DFT results

According to r2SCAN+D3(BJ), arsenic replacing selenium (AsSe) (next to 3 Pt) in Sn₄PtS₈Se₂ (P3m1, no. 156) (1 out of 6) has a lattice parameter along the a axis of 3.686 Å, a c-axis length of 28.65 Å, an average nearest-neighbor distance at the 3-coordinate dopant site of 2.443 Å and a volumetric strain based on volume per atom of -1.108 %.

At the PET-MAD-S 1.6 (machine-learned potential) level, Y₃Cu₂AgAl₃ (P6̄, no. 174) shows a volume per atom of 19.9 Å³ per atom.